Simulation summary

Within Boltzmann equation in PET-MAD, on a structure that the potential relaxed and DFT didn't, ZnPtO<sub>3</sub> (zinc platinum oxide) [R-3] (temperature: 300) is found to have a mean lattice thermal conductivity κ<sub>L</sub> at 300 K (BTE, machine learning potential) of 9.96 W/(m·K), a largest eigenvalue of the κ<sub>l</sub> tensor at 300 K (MLIP + BTE) of 11.89 W/(m·K), a lowest directional lattice thermal conductivity at 300 K from the Boltzmann transport equation with a machine-learning interatomic potential of 6.11 W/(m·K), an anisotropy factor κ<sub>lat</sub>(max)/κ<sub>lat</sub>(min) at T = 300 K from the BTE with MLIP force constants of 1.95, an average isotopically pure lattice thermal conductivity at 300 K (BTE, machine-learning potential) of 10.09 W/(m·K) and a mean relative phonon linewidth at 300 K (BTE, machine-learning potential) of 1.17 %.